At the rev-vdW-DF2 level, the band of the Si-O stretch of OH bonded to Si (mixed with the motion of the slab's own bonds; one mode per cell) at the reacting site before the step O-H* + SiMe3(NMe2) → O-SiMe3* + HNMe2 on dehydrated amorphous SiO2 with strained, exposed Si and a free OH density of 1.4 nm⁻² (1.5 nm² cell) (remark: such values missed their lab check in r2SCAN+rVV10; one small patch, and a learned potential made the glass) shows a harmonic frequency of 926 1/cm.